We ran r2SCAN-D4//rev-vdW-DF2 on gaseous Al2(dmae)2(Me)4 in the saturated vapor over solid Al2(dmae)2(Me)4 (molecular crystal, space group Pccn, 4 formula units per primitive cell, hypothetical packing copied from the In analogue) (remark: the same calculation in rev-vdW-DF2 missed its lab check on differences between like compounds; melting and decomposition are ignored; this method overstates metal-organics' vapor pressures, on average over tenfold) and found that its mole fraction at the temperature giving a vapor pressure of 1 Torr is 1.

When gaseous Zn2(C8H18NO)2(Et)2 in the saturated vapor over solid Zn2(C8H18NO)2(Et)2 (C8H18NO has SMILES CC(CN(C)C)C(C)(C)[O-]) (molecular solid, P21/c, 2 f.u. per primitive cell) is calculated with r2SCAN-D4//rev-vdW-DF2 (remark: the same calculation in rev-vdW-DF2 missed its lab check on differences between like compounds; melting and decomposition are ignored; this method overstates metal-organics' vapor pressures, on average over tenfold), the mole fraction at the temperature giving a vapor pressure of 1 Torr is 1.

When gaseous In2(C7H10F6NO2)2(Me)4 in the saturated vapor over solid In2(C7H10F6NO2)2(Me)4 (C7H10F6NO2 has SMILES COCCNCC([O-])(C(F)(F)F)C(F)(F)F) (molecular solid, P21/c, 2 f.u. per primitive cell) is calculated with rev-vdW-DF2 (remark: this method missed its lab check on differences between like compounds; melting and decomposition are ignored; this method overstates metal-organics' vapor pressures, on average over tenfold; this functional's sublimation energies depend on the pseudopotentials), the mole fraction at the temperature giving a vapor pressure of 1 Torr is 0.0023.

We ran rev-vdW-DF2 on gaseous GaC6H16N in the saturated vapor over solid Ga2(NiPr2)2H4 (molecular crystal, space group C2/c, 2 formula units per primitive cell, hypothetical packing copied from the Al analogue) (remark: this method missed its lab check on differences between like compounds; melting and decomposition are ignored; this method overstates metal-organics' vapor pressures, on average over tenfold; a very soft mode may overstate the entropy and pressure; this functional's sublimation energies depend on the pseudopotentials) and found that its mole fraction at the temperature giving a vapor pressure of 1 Torr is 0.44.

We ran r2SCAN-D4//rev-vdW-DF2 on gaseous AlC6H13O3 in the saturated vapor over solid Al2(C4H7O3)2(Me)4 (C4H7O3 has SMILES COC(=O)C(C)[O-]) (molecular crystal, space group P21/c, 2 formula units per primitive cell, hypothetical packing copied from the Ga analogue) (remark: the same calculation in rev-vdW-DF2 missed its lab check on differences between like compounds; melting and decomposition are ignored; this method overstates metal-organics' vapor pressures, on average over tenfold) and found that its mole fraction at the temperature giving a vapor pressure of 1 Torr is 0.0072.

When gaseous GaC12H25N2 in the saturated vapor over solid Ga2(C8H15N2)2(Et)4 (C8H15N2 has SMILES CCC(C)N=C1CCC[N-]1) (molecular crystal, P21/c symmetry, primitive-cell Z = 2, hypothetical structure with the Al analogue as template) is calculated with r2SCAN-D4//rev-vdW-DF2 (remark: the same calculation in rev-vdW-DF2 missed its lab check on differences between like compounds; melting and decomposition are ignored; this method overstates metal-organics' vapor pressures, on average over tenfold), the mole fraction at the temperature giving a vapor pressure of 1 Torr is 1.

When gaseous NbI5 in the saturated vapor over solid Nb2I10 (molecular crystal in the P-1 structure, primitive cell of 1 formula unit) is calculated with rev-vdW-DF2 (remark: this method missed its lab check on differences between like compounds; melting and decomposition are ignored; the crystal's vibrations may need more k-points; this functional's sublimation energies depend on the pseudopotentials), the mole fraction at the temperature giving a vapor pressure of 1 Torr is 1.

When gaseous CuC10H19N2 in the saturated vapor over solid Cu2(C10H19N2)2 (C10H19N2 has SMILES CC(C)(C)N=C1CCC(C)(C)[N-]1) (molecular solid, P21/c, 2 f.u. per primitive cell) is calculated with PBE0-D4//rev-vdW-DF2 (remark: the same calculation in rev-vdW-DF2 missed its lab check on differences between like compounds; melting and decomposition are ignored; this method overstates metal-organics' vapor pressures, on average over tenfold; a very soft mode may overstate the entropy and pressure), the mole fraction at the temperature giving a vapor pressure of 1 Torr is 2.6e-19.

We ran r2SCAN+rVV10//rev-vdW-DF2 on gaseous ZnC7H16O in the saturated vapor over solid Zn4(OCH2tBu)4(Et)4 (molecular solid, P42/n, 2 f.u. per primitive cell) (remark: the same calculation in rev-vdW-DF2 missed its lab check on differences between like compounds; melting and decomposition are ignored; a very soft mode may overstate the entropy and pressure) and found that its mole fraction at the temperature giving a vapor pressure of 1 Torr is 0.29.

When gaseous VOF3 in the saturated vapor over solid VOF3 (layer structure, SG P21/c, 4 f.u./primitive cell) is calculated with PBE0-D4//rev-vdW-DF2 (remark: the same calculation in rev-vdW-DF2 missed its lab check on differences between like compounds; melting and decomposition are ignored; the volume may be wrong, to judge by measurements), the mole fraction at the temperature giving a vapor pressure of 1 Torr is 1.

When gaseous ZrC10H27N3Si in the saturated vapor over solid Zr2(C6H15NSi)2(NMe2)4 (C6H15NSi has SMILES CC(C)(C)[Si](C)(C)[N-2]) (molecular solid, P21/c, 2 f.u. per primitive cell) is calculated with rev-vdW-DF2 (remark: this method missed its lab check on differences between like compounds; melting and decomposition are ignored; this method overstates metal-organics' vapor pressures, on average over tenfold; a very soft mode may overstate the entropy and pressure; this functional's sublimation energies depend on the pseudopotentials), the mole fraction at the temperature giving a vapor pressure of 1 Torr is 6.1e-22.

When gaseous Zn2(C6H14NO)2(Et)2 in the saturated vapor over solid Zn2(C6H14NO)2(Et)2 (C6H14NO has SMILES CC([O-])CCN(C)C) (molecular solid, P-1, 2 f.u. per primitive cell) is calculated with rev-vdW-DF2 (remark: this method missed its lab check on differences between like compounds; melting and decomposition are ignored; this method overstates metal-organics' vapor pressures, on average over tenfold; the volume may be wrong, to judge by measurements; this functional's sublimation energies depend on the pseudopotentials), the mole fraction at the temperature giving a vapor pressure of 1 Torr is 0.98.